compound & space group & expt. & method & refractive index n (λ → ∞) & optical permittivity ε$_{opt}$ & index of refraction n for 589 nm light & Δn(λ → ∞) & birefringence at a wavelength of 589 nm & Abbe's number \\
\hline
K3MoCl6 & P21/c & refractive index 1.698 (least principal value, N'p) & r²SCAN+U+rVV10 shifted to the HSE06 gap & 1.77 & 3.13 & 1.81 & 0.010 & 0.012 & 27 \\
PaEuSr$_2$O$_6$ & C2/m & - & r²SCAN shifted to the HSE06 gap & 1.87 & 3.51 & 1.91 & 0.046 & 0.055 & 34 \\